First-principles data

CdCaAsBr (No. 187)
functional: MACE-MPA-0 (machine-learned potential)
remark: without LO-TO splitting
highest optical phonon frequency at Γ: 214 cm-1

CoCeO3 (No. 167)
functional: LDA (VWN)
largest local spin magnetic moment μ_spin: 0.750 μB